Simulation summary

At the PBEsol level, the As_Te defect in zinc-blende ZnTe (net charge -1 e) shows an on-site force constant of As (in any direction) of 10.5 eV/Å². At the HSE06 level, the As_i defect in wurtzite gallium nitride [P63mc] (net charge +3 e) shows an on-site force constant of As (softest direction) of 14.4 eV/Å², an on-site force constant of As (intermediate direction) of 20.3 eV/Å² and an on-site force constant of As (stiffest direction) of 33.1 eV/Å². According to HSE06, the As_Mg defect in magnesium oxide [Fm-3m] (uncharged, spin magnetic moment 1 μB) has an on-site force constant of As (softest direction) of 7.8 eV/Å², an on-site force constant of As (intermediate direction) of 7.8 eV/Å² and an on-site force constant of As (stiffest direction) of 18.3 eV/Å². At the HSE06 level, the As_O defect in indium gallium zinc oxide [R3m] (ordered approximation, O position with 1 Ga + 3 Zn in the first coordination shell, net defect charge -1) (remark: its small supercell probably lowers the symmetry) shows an on-site force constant of As (softest direction) of 16.1 eV/Å², an on-site force constant of As (intermediate direction) of 17.4 eV/Å² and an on-site force constant of As (stiffest direction) of 17.5 eV/Å². According to PBEsol, the As_i defect in monoclinic gallium oxide (net charge +5 e) has an on-site force constant of As (softest direction) of 29.5 eV/Å², an on-site force constant of As (intermediate direction) of 30.2 eV/Å² and an on-site force constant of As (stiffest direction) of 41.2 eV/Å². At the r²SCAN level, the As_i defect in cubic boron phosphide (net charge +1 e) shows an on-site force constant of As (softest direction) of 10.5 eV/Å², an on-site force constant of As (intermediate direction) of 14.7 eV/Å² and an on-site force constant of As (stiffest direction) of 34.6 eV/Å².